crystal & case & theory & remark & E_removal (easiest site found, any ligands from the surface) [eV] \\
\hline
diamond(111), with one H on each top C atom, after adsorbing 2.3 HF per nm² & removal of one surface atom as CF2(g), in-plane supercell area: 0.88 nm2 & RPBE//r2SCAN+rVV10 & not checked against measurements; a rebuilt layer, which a real surface needn't reach; an upper bound & 5.43 \\